Computed values

formula  space group  system  functional  remark  result
a-As₂Se₃  -  one N2 molecule, single-cell bottleneck, center-to-nearest-atom distance 2.44 Å in the pristine glass, closest approach 2.86 Å between N and Se  r²SCAN on r²SCAN+rVV10 geometries  not checked against measurements; a learned potential made the glass; the top is approximate, as no saddle converged  barrier to permeation (highest point of the easiest path through the glass, relative to the free gas) 0.88 eV; barrier to diffusion (highest point of the easiest path through the glass, relative to the lowest site) 0.81 eV
amorphous In-Ga-Zn-O (In:Ga:Zn = 2:1:1)  -  O atom (bonded to 2 In and 1 Ga; 3.41 Å from the defect) at an O vacancy with one H 2.3 Å away (charge -1; as H on metal; the missing O was bonded to 1 In and 2 Ga; the metals nearest to the vacant site are Ga at 1.7 Å, In at 1.7 Å, Ga at 2.2 Å, Zn at 3.2 Å and In at 3.2 Å)  r2SCAN  such values missed their lab check; a learned potential made the glass; it may ionize in a larger cell; metals trap two of the electrons, and in HSE06 such forms are almost never as stable as charge +1; the sign means little, as η is near 1  quadrupole coupling C_Q of ¹⁷O 4.65 MHz; field-gradient asymmetry η 0.96
uncoated hexagonal La₂O₃ (0001)  -  ordered monolayer of the sulfonic acid C12H26O3S (R-SO3H → RSO3* + H*, R = dodecyl, H* on a surface anion), surface density 4.99 molecules per nm², 2 in each cell  r²SCAN+rVV10 on rev-vdW-DF2 geometries  not checked against measurements; includes a rearrangement of the surface  reaction energy per molecule (from the uncoated surface and the gas, negative if favourable) -3.07 eV
interstitial In in amorphous Ga₂O₃  -  charge state +3, E_F at midgap, averaged over the lowest-energy site of each cell  r²SCAN+rVV10 on r²SCAN geometries  not checked against measurements; a learned potential made the glass  solution energy (against bulk In) -2.68 eV; solution energy (against a free In atom) -5.33 eV
m-zirconium dioxide  -  Al–Al defect pair (Al_Zr–Al_Zr), charge-state-specific ground-state geometry  HSE06  not checked against measurements  lowest principal value of the elastic dipole (positive if it expands the crystal) (charge 0) -27.9 eV; middle principal value of the elastic dipole (positive if it expands the crystal) (charge 0) -12.2 eV; highest principal value of the elastic dipole (positive if it expands the crystal) (charge 0) -1.0 eV
initially unpassivated, dimerized silicon (100) in the buckled p(2×2) structure, after adsorbing 1.7 iodine atoms per nm²  -  in-plane supercell area: 1.18 nm2  HSE06//r²SCAN+rVV10  r2SCAN+rVV10 missed its lab check on level shifts  shift of the vacuum level from the unmodified surface (against the potential deep in the slab) 0.15 eV
baddeleyite-type hafnia  -  Re on the Hf site (Re_Hf)  DD-RSH-CAM  -  distance from the Re atom to its nearest neighbour, O (charge -5) 2.08 Å; displacement of the Re atom from the lattice site (charge -5) 0.62 Å
Cu monomer on Al(111) with a quarter of the first-layer atoms replaced by Co  -  -  RPBE  not checked against measurements; the adatom is partly embedded, or the surface buckles under it; the clean slab's structure differs between functionals; the added element's arrangement is assumed  hopping diffusion barrier in the easiest direction 1.376 eV; hopping diffusion barrier in the second easiest direction 1.608 eV; barrier for exchange with a surface atom 1.363 eV
W on Ga's site with added H near the interface of amorphous Al2O3 on β-Ga2O3(-201)  -  distance into β-Ga₂O₃ from interface 1: 0.3 Å  HSE06  one site in one model; the passivant doesn't stay bonded at the defect  net spin moment (charge state +3) 1 μB; largest Hirshfeld spin of one atom, on W (charge state +3) 0.72 μB
reaction Si(CH3)(N(CH3)2)* → N(CH3)2* + SiCH3* on W(110)  -  -  rev-vdW-DF2  this method missed its lab check  activation barrier from the adsorbed reactant 0.72 eV
bare Mo(110)  -  band of the antisymmetric deformation of CH3 bonded to Si (2 modes per cell) at the reacting site after the step SiMe3(NMe2) → SiMe3* + NMe2*, 1.1 nm² cell  PBEsol  not checked against measurements; the product may have lower forms  infrared intensity (per cell, field normal to the surface) 0.4 km/mol
an O vacancy with added 2 H near the interface of orthorhombic Hf0.5Zr0.5O2(100) on amorphous SiO2  -  0.6 Å into the amorphous SiO2 from interface 1  r2SCAN  one site in one model; includes a wider rearrangement of the stack; the passivant doesn't stay bonded at the defect; not checked against measurements  binding energy (positive if bound) relative to 2 free H atoms (Fermi level at the VBM of orthorhombic Hf0.5Zr0.5O2) 8.97 eV
clean α-Al₂O₃(0001) surface  -  band of the symmetric C-H stretch of CH3 bonded to N (2 modes per cell) at the reacting site after the step SiMe2(NMe2)2 → SiMe2(NMe2)* + NMe2*, slab model with a cell area of 1.4 nm²  rev-vdW-DF2  such values missed their lab check in r2SCAN+rVV10; other bonds also changed, which the equation doesn't show; the product may have lower forms  harmonic wavenumber (intensity-weighted mean) 2929 cm-1
bare Rh(111) surface  -  N atom (bonded to 2 C and Ta, and to Rh of the surface; one of 3 alike) of intact adsorbed Ta(NMe2)5, adsorbate coverage of 1.01 per nm²  r²SCAN ΔSCF on r²SCAN+rVV10 geometries  not checked against measurements; at best metastable, as a reacted form is lower  core-level N 1s binding-energy shift (relative to N bonded to 2 C and Ta in gaseous Ta(NMe2)5, a mean over 5 such atoms, after adding the adsorbate-free surface's work function) 0.63 eV; initial-state part of the N 1s shift (relative to N bonded to 2 C and Ta in gaseous Ta(NMe2)5, a mean over 5 such atoms, after adding the adsorbate-free surface's work function) 2.93 eV; final-state (screening) part of the N 1s shift (relative to N bonded to 2 C and Ta in gaseous Ta(NMe2)5, a mean over 5 such atoms, after adding the adsorbate-free surface's work function) -2.30 eV
Hf-for-N substitution at one site in the top plane of the N-terminated epsilon-TaN(101̄1) surface  -  Hf does not stay on-site when relaxed  RPBE on rescaled rev-vdW-DF2 geometries  the same calculation in rev-vdW-DF2 missed its lab check on pure metals; reference state: metastable, as a structure with a displaced host atom lies over 1 eV lower  segregation energy (from the like site 4.8 Å deep, negative if this site is favored) -7.52 eV
the reaction Hf(MeCp)2(CH3)* → Hf(MeCp)(CH3)* + (MeCp)* on Si-terminated HfSi(210) (axes b < c < a)  -  -  optB88-vdW//rev-vdW-DF2  the same calculation in rev-vdW-DF2 missed its lab check  activation barrier from the adsorbed reactant 0.31 eV
sinoite (disilicon dinitride oxide)  -  C–P defect pair (C_N–P_Si), q = +1, S = 1/2, approximately C1 symmetry  r²SCAN on HSE06 geometries  -  net spin on all the C atoms 0.77 electrons; net spin on all the N atoms 0.12 electrons; net spin on all the O atoms 0.08 electrons; net spin on all the P atoms 0.01 electrons; net spin on all the Si atoms 0.02 electrons
4H-silicon carbide  -  vacancy–H defect pair (v_C–Hᵢ), k configuration on the C sublattice, M(q = 0) = 1 μ_B, M(q = -1) = 0 μ_B  HSE06  such values missed their lab check  relaxation energy (charge 0, from the geometry of charge -1) 0.46 eV; Huang Rhys factor (charge 0, from the geometry of charge -1) 8.8; effective phonon energy (charge 0, along the 0/-1 configuration coordinate) 45 meV; relaxation energy (charge -1, from the geometry of charge 0) 0.41 eV; Huang Rhys factor (charge -1, from the geometry of charge 0) 7.9; effective phonon energy (charge -1, along the 0/-1 configuration coordinate) 45 meV
polar orthorhombic (Pca21) Hf0.5Zr0.5O2 with Sc on 3.12% of the cation sites and F on 1.56% of the anion sites  -  stress-free, one quasi-random Zr16Hf15ScO63F cell  r²SCAN+rVV10  -  effective coordination number of O 3.4; mean bond length of O 2.137 Å; effective coordination number of F 2.9; mean bond length of F 2.209 Å
MgZnO2 (Pmc21) with Ga on 12.5% of the Zn sites (2.6×10²¹ cm⁻³)  -  ordered alloy, periodic array of neutral dopants, at the undoped r2SCAN lattice, no spin-orbit coupling  TASK on r²SCAN geometries  not checked against measurements  Fermi level above the conduction band edge (undoped host with as many electrons in jellium) 1.511 eV
F/Ge(100)-(2×1) with F-Ge-Ge-F dimers  -  etch step (*Ge)2(*GeF)GeF + H(g) → (*Ge)2GeHF + *GeF• (H• breaking the Ge-Ge dimer bond), lateral cell size: 1.28 nm²  r²SCAN+rVV10  its k-points omit Γ, so the gap may be too wide  highest occupied level of the slab (before the step, relative to vacuum) -7.30 eV; lowest unoccupied level of the slab (before the step, relative to vacuum) -5.94 eV
aluminum nitride  -  Zr–Zr defect pair (Zr_Al–Zr_Al), charge -1, spin 1/2, about Cs symmetry, nucleus: Zr with 5 N at 2.10 to 2.79 Å, part of the defect, 2.79 Å from the atom with the most spin  DD-PBE0 on HSE06 geometries  hardly checked against measurements for such a metal; much of the isotropic part may be the PAW potential's error; the isotropic part is numerically unsure by about 3 MHz; the orbital term is left out, and may be large; the isotropic part lacks core polarization  isotropic ⁹¹Zr hyperfine coupling a -11.6 MHz
α-quartz SiO2  P3221  F on O's site next to Hf on Si's site, charge 0, spin 1/2, about C1 symmetry, nucleus: O with 1 Si at 1.60 Å and 1 Hf at 1.92 Å, 3.55 Å from the atom with the most spin  HSE06  this charge is never the stable one  principal ¹⁷O hyperfine value (smallest in size) -7.49 MHz; principal ¹⁷O hyperfine value (middle in size) -8.19 MHz; principal ¹⁷O hyperfine value (largest in size) -12.4 MHz; core-polarization part of the isotropic ¹⁷O hyperfine coupling 0.90 MHz
amorphous In-Ga-Zn-O (In:Ga:Zn = 2:3:1)  -  O atom (bonded to 2 In and 1 Ga; 3.11 Å from the defect) at an O vacancy holding one H (charge -1; as H on metal; the missing O was bonded to 1 In and 2 Ga; nearest metals In at 1.8 Å, Ga at 1.8 Å, Ga at 2.4 Å, Zn at 2.8 Å and In at 2.9 Å)  r2SCAN  not checked against measurements; a learned potential made the glass; metals trap two of the electrons, and in HSE06 such forms are almost never as stable as charge +1; without the cell's charged background, about 0.2 eV higher per unit of positive charge; with the core hole its sign may differ  initial-state O 1s binding-energy shift (relative to its element's mean in the defect-free film) -0.45 eV; initial-state O 1s binding-energy shift (relative to the same atom without the defect) -0.06 eV